* SrNdON [P4/mmm], temperature: 600, doping: 20: r2SCAN (S²σ)_max for electron doping along the highest-PF axis (CRTA, τ = 10 fs, T = 600 K) 25.2 μW/(cm K²), hole conductivity effective mass m*c (p = 10²⁰ cm⁻³, T = 600 K) 0.41 mₑ, p-type Fermi surface complexity factor Nv*K* at 10²⁰ cm⁻³ and 600 K 4.8, maximum p-type power factor along the best axis at 600 K (τ = 10 fs) 54.9 μW/(cm K²)
* chalcopyrite manganese germanium diphosphide: r2SCAN+rVV10 atomic volume 20.4 Å3/atom
* cubic OsMn [Pm3̄m]: r2SCAN magnetic moment per atom 1.51 Bohr magnetons per atom
* tetragonal Na₃BN₂ [I4/mmm]: r2SCAN εs 13.8